Computed values

crystal	case	method	remark	NQCC C_Q for ²H [MHz]	asymmetry ηQ of the quadrupole coupling tensor
amorphous In-Zn-O with In:Zn = 1:1	H atom (neighbours Zn at 1.61 Å (which has 3 O), Zn at 1.64 Å (3 O); nearest O at 2.50 and 2.71 Å) at interstitial H (charge -1; as H on metal; nearest metals Zn at 1.6 Å, Zn at 1.6 Å, In at 2.9 Å, In at 2.9 Å and In at 3.2 Å)	HSE06 on r2SCAN geometries	such values missed their lab check, which had only other elements; a learned potential made the glass; usually not the lowest form at this charge; includes a lasting rearrangement of the glass	0.065	0.58
amorphous In-Ga-O with In:Ga = 1:1	H atom (of a hydroxyl; nearest O at 0.994 and 1.69 Å; its O has Ga at 1.88 Å (which has 4 O), In at 2.12 Å (6 O)) at interstitial H (charge +1; as a hydroxyl; nearest metals Ga at 2.5 Å, In at 2.7 Å, In at 2.7 Å, Ga at 2.8 Å and In at 3.1 Å)	LAK on r2SCAN geometries	such values missed their lab check, which had only other elements; a learned potential made the glass	0.200	0.06
amorphous In-Ga oxide (In:Ga = 2:1)	H atom (of a hydroxyl; nearest O at 0.984 and 1.98 Å; its O has Ga at 1.93 Å (which has 5 O), In at 2.34 Å (6 O), In at 2.40 Å (5 O)) at interstitial H (charge -1; as a hydroxyl; nearest metals Ga at 2.4 Å, In at 2.5 Å, In at 2.7 Å, In at 2.9 Å and In at 3.0 Å)	HSE06 on r2SCAN geometries	such values missed their lab check, which had only other elements; a learned potential made the glass; the structure isn't a minimum in HSE06; it may ionize in a larger cell; metals trap two of the electrons, and in HSE06 such forms are almost never as stable as charge +1	0.239	0.04
amorphous In-Ga-Zn-O (In:Ga:Zn = 2:1:3)	H atom (neighbours In at 1.79 Å (which has 4 O), In at 2.31 Å (5 O); nearest O at 2.43 and 2.63 Å) at an O vacancy holding one H (charge +1; as H on metal; the missing O was bonded to 3 In and 1 Zn; nearest metals In at 2.0 Å, Zn at 2.3 Å, In at 2.4 Å, In at 2.5 Å and Zn at 2.8 Å)	HSE06 on r2SCAN geometries	such values missed their lab check, which had only other elements; a learned potential made the glass	0.047	0.22
amorphous In-Zn-O with In:Zn = 1:5	H atom (of a hydroxyl; nearest O at 1.001 and 1.69 Å; its O has Zn at 2.03 Å (which has 4 O), Zn at 2.04 Å (4 O), In at 2.42 Å (6 O)) at interstitial H (charge -1; as a hydroxyl; nearest metals Zn at 2.4 Å, Zn at 2.4 Å, In at 2.6 Å, Zn at 2.7 Å and In at 2.9 Å)	HSE06 on r2SCAN geometries	such values missed their lab check, which had only other elements; a learned potential made the glass; it may ionize in a larger cell; metals trap two of the electrons, and in HSE06 such forms are almost never as stable as charge +1	0.190	0.03
amorphous In-Zn oxide (In:Zn = 5:1)	H atom (neighbours In at 1.75 Å (which has 4 O), In at 2.21 Å (4 O); nearest O at 2.79 and 2.85 Å) at an O vacancy holding one H (charge -1; as H on metal; the missing O was bonded to 4 In; nearest metals In at 1.9 Å, In at 2.0 Å, In at 2.3 Å, In at 2.9 Å and Zn at 3.7 Å)	LAK on r2SCAN geometries	such values missed their lab check, which had only other elements; a learned potential made the glass; it may ionize in a larger cell; metals trap two of the electrons, and in HSE06 such forms are almost never as stable as charge +1	0.055	0.30
amorphous Ga-Zn-O with Ga:Zn = 5:1	H atom (neighbours Ga at 1.56 Å (which has 3 O), Zn at 2.17 Å (4 O); nearest O at 2.45 and 2.63 Å) at an O vacancy holding one H (charge +1; as H on metal; the missing O was bonded to 2 Ga and 1 Zn; nearest metals Ga at 1.7 Å, Zn at 2.0 Å, Ga at 2.5 Å, Ga at 2.8 Å and Ga at 3.2 Å)	LAK on r2SCAN geometries	such values missed their lab check, which had only other elements; a learned potential made the glass	0.082	0.18
Ga2O3 in the amorphous phase	H atom (neighbours Ga at 1.65 Å (which has 4 O), Ga at 1.80 Å (5 O); nearest O at 2.23 and 2.36 Å) at interstitial H (charge -1; as H on metal; nearest metals Ga at 1.7 Å, Ga at 1.8 Å, Ga at 2.6 Å, Ga at 2.9 Å and Ga at 3.2 Å)	LAK on r2SCAN geometries	such values missed their lab check, which had only other elements; a learned potential made the glass; usually not the lowest form at this charge	0.085	0.03
amorphous In-Ga-O with In:Ga = 1:5	H atom (neighbours In at 1.68 Å (which has 4 O), Ga at 2.13 Å (3 O); nearest O at 2.42 and 2.48 Å) at an O vacancy holding one H (charge -1; as H on metal; the missing O was bonded to 1 In and 2 Ga; nearest metals Ga at 1.4 Å, Ga at 1.6 Å, In at 2.4 Å, Ga at 2.9 Å and Ga at 3.4 Å)	HSE06 on r2SCAN geometries	such values missed their lab check, which had only other elements; a learned potential made the glass; metals trap two of the electrons, and in HSE06 such forms are almost never as stable as charge +1	0.074	0.19
amorphous In-Ga-Zn-O (In:Ga:Zn = 2:3:1)	H atom (neighbours Ga at 1.57 Å (which has 3 O), In at 2.36 Å (5 O); nearest O at 2.48 and 2.67 Å) at an O vacancy holding one H (charge -1; as H on metal; the missing O was bonded to 2 In, 1 Ga and 1 Zn; nearest metals In at 2.1 Å, Zn at 2.1 Å, Ga at 2.3 Å, In at 2.9 Å and Ga at 3.4 Å)	DFT-r2SCAN	such values missed their lab check, which had only other elements; a learned potential made the glass; it may ionize in a larger cell; metals trap two of the electrons, and in HSE06 such forms are almost never as stable as charge +1	0.068	0.20
amorphous In-Zn-O with In:Zn = 1:2	H atom (neighbours Zn at 1.75 Å (which has 4 O), In at 2.02 Å (5 O), In at 2.11 Å (4 O); nearest O at 2.53 and 2.64 Å) at interstitial H (charge -1; as H on metal; nearest metals Zn at 1.8 Å, In at 2.0 Å, In at 2.1 Å, Zn at 2.9 Å and Zn at 2.9 Å)	DFT-r2SCAN	such values missed their lab check, which had only other elements; a learned potential made the glass; usually not the lowest form at this charge; includes a lasting rearrangement of the glass	-0.036	0.36
amorphous InGaZnO4 of low density (5.53 g/cm³)	H atom (neighbours Zn at 1.55 Å (which has 2 O), Zn at 1.81 Å (4 O); nearest O at 2.56 and 2.56 Å) at an O vacancy holding two H (charge 0; as two H on metals; the missing O was bonded to 3 In and 1 Ga; nearest metals Ga at 1.9 Å, In at 2.3 Å, In at 2.4 Å, In at 2.8 Å and Zn at 3.3 Å)	DFT-r2SCAN	such values missed their lab check, which had only other elements; a learned potential made the glass; includes a lasting rearrangement of the glass	0.076	0.28
amorphous In-Ga-Zn-O (In:Ga:Zn = 2:1:1)	H atom (of a hydroxyl; nearest O at 0.973 and 1.95 Å; its O has Zn at 2.02 Å (which has 4 O), In at 2.11 Å (6 O)) at interstitial H (charge -1; as a hydroxyl; nearest metals Zn at 2.6 Å, Ga at 2.7 Å, In at 2.7 Å, In at 2.7 Å and Zn at 3.1 Å)	LAK on r2SCAN geometries	such values missed their lab check, which had only other elements; a learned potential made the glass; it may ionize in a larger cell; metals trap two of the electrons, and in HSE06 such forms are almost never as stable as charge +1	0.264	0.05
amorphous In-Ga-Zn-O (In:Ga:Zn = 4:1:1)	H atom (neighbours In at 1.80 Å (which has 4 O); nearest O at 2.85 and 2.88 Å) at interstitial H (charge -1; as H on metal; nearest metals In at 1.8 Å, In at 3.1 Å, In at 3.4 Å, In at 3.5 Å and In at 3.5 Å)	DFT-r2SCAN	such values missed their lab check, which had only other elements; a learned potential made the glass; usually not the lowest form at this charge	0.049	0.01
amorphous In-Ga-Zn-O (In:Ga:Zn = 3:2:1)	H atom (neighbours In at 1.87 Å (which has 5 O), In at 1.97 Å (5 O); nearest O at 2.55 and 2.71 Å) at an O vacancy holding one H (charge +1; as H on metal; the missing O was bonded to 2 In and 1 Ga; nearest metals In at 1.9 Å, In at 2.1 Å, Ga at 2.7 Å, Ga at 3.1 Å and Ga at 3.4 Å)	HSE06 on r2SCAN geometries	such values missed their lab check, which had only other elements; a learned potential made the glass	0.062	0.19
amorphous In-Zn-O with In:Zn = 2:1	H atom (neighbours Zn at 1.64 Å (which has 3 O), Zn at 1.75 Å (3 O); nearest O at 2.64 and 2.84 Å) at two interstitial H from a split H2 (charge 0; as one H on metal and a hydroxyl; the metals nearest to either H are Zn at 1.6 Å, Zn at 1.7 Å, In at 2.6 Å, Zn at 2.6 Å and In at 2.6 Å)	HSE06 on r2SCAN geometries	such values missed their lab check, which had only other elements; a learned potential made the glass	0.060	0.40
amorphous Ga-Zn-O with Ga:Zn = 1:2	H atom (neighbours Ga at 1.61 Å (which has 3 O), Zn at 1.91 Å (3 O); nearest O at 2.62 and 2.70 Å) at an O vacancy holding one H (charge +1; as H on metal; the missing O was bonded to 2 Ga and 1 Zn; nearest metals Ga at 2.1 Å, Zn at 2.3 Å, Ga at 2.4 Å, Ga at 3.0 Å and Zn at 3.2 Å)	HSE06 on r2SCAN geometries	such values missed their lab check, which had only other elements; a learned potential made the glass; includes a lasting rearrangement of the glass	0.057	0.54
amorphous In-Ga-O with In:Ga = 1:2	H atom (of a hydroxyl; nearest O at 0.973 and 1.99 Å; its O has Ga at 1.85 Å (which has 4 O), In at 2.25 Å (4 O)) at interstitial H (charge -1; as a hydroxyl; nearest metals Ga at 2.5 Å, Ga at 2.6 Å, In at 2.7 Å, In at 3.2 Å and Ga at 3.2 Å)	LAK on r2SCAN geometries	such values missed their lab check, which had only other elements; a learned potential made the glass; metals trap two of the electrons, and in HSE06 such forms are almost never as stable as charge +1	0.272	0.05
amorphous In-Zn-O with In:Zn = 1:3	H atom (of a hydroxyl; nearest O at 1.006 and 1.62 Å; its O has Zn at 2.00 Å (which has 4 O), Zn at 2.01 Å (4 O), In at 2.24 Å (3 O)) at interstitial H (charge -1; as a hydroxyl; nearest metals Zn at 2.3 Å, Zn at 2.4 Å, Zn at 2.4 Å, In at 2.7 Å and Zn at 2.8 Å)	LAK on r2SCAN geometries	such values missed their lab check, which had only other elements; a learned potential made the glass; it may ionize in a larger cell; metals trap two of the electrons, and in HSE06 such forms are almost never as stable as charge +1; includes a lasting rearrangement of the glass	0.173	0.05
amorphous Ga-Zn-O with Ga:Zn = 2:1	H atom (neighbours Ga at 1.55 Å (which has 4 O), Ga at 1.94 Å (3 O); nearest O at 2.44 and 2.46 Å) at an O vacancy holding one H (charge -1; as H on metal; the missing O was bonded to 3 Ga; nearest metals Ga at 1.7 Å, Ga at 1.8 Å, Ga at 2.2 Å, Zn at 2.9 Å and Ga at 3.1 Å)	LAK on r2SCAN geometries	such values missed their lab check, which had only other elements; a learned potential made the glass; metals trap two of the electrons	0.090	0.06
amorphous In-Ga-Zn-O (In:Ga:Zn = 5:1:6)	H atom (of a hydroxyl; nearest O at 0.991 and 1.85 Å; its O has In at 2.12 Å (which has 5 O), In at 2.14 Å (5 O), In at 2.63 Å (6 O)) at interstitial H (charge +1; as a hydroxyl; nearest metals Ga at 2.6 Å, In at 2.7 Å, In at 2.8 Å, In at 2.9 Å and Zn at 3.3 Å)	DFT-r2SCAN	such values missed their lab check, which had only other elements; a learned potential made the glass	0.221	0.04
amorphous In-Ga-O with In:Ga = 3:1	H atom (neighbours In at 1.74 Å (which has 5 O), In at 2.09 Å (5 O); nearest O at 2.40 and 2.43 Å) at interstitial H (charge -1; as H on metal; nearest metals In at 1.7 Å, In at 2.1 Å, In at 2.9 Å, Ga at 3.0 Å and In at 3.6 Å)	HSE06 on r2SCAN geometries	such values missed their lab check, which had only other elements; a learned potential made the glass; usually not the lowest form at this charge; includes a lasting rearrangement of the glass	0.073	0.14
amorphous In-Ga-Zn-O (In:Ga:Zn = 1:2:1)	H atom (of a hydroxyl; nearest O at 0.974 and 2.38 Å; its O has In at 2.16 Å (which has 5 O), In at 2.24 Å (5 O), In at 2.65 Å (5 O)) at an O vacancy holding two H (charge +2; as one H on metal and a hydroxyl; the missing O was bonded to 2 In, 1 Ga and 1 Zn; nearest metals Zn at 2.0 Å, In at 2.2 Å, In at 2.3 Å, Ga at 2.5 Å and In at 3.4 Å)	HSE06 on r2SCAN geometries	such values missed their lab check, which had only other elements; a learned potential made the glass	0.277	0.05